DFT results

Compound & Space group & System & Theory & Remark & Result \\
\hline
KNbO3 & P4mm & Ca substituting for K, 25% Ca & HSE06 & doubtful & net spin moment of the cell 0.000 μB; largest spin moment on one atom 0.000 μB \\
TiMo$_{8}$ (100) surface & I4/mmm, tetragonal & 9.4 Å thick film & r²SCAN & - & mean distance to the nearest neighbour 2.610 Å; distance between the film's outermost nuclei 7.872 Å; shortest distance between two atoms 2.486 Å \\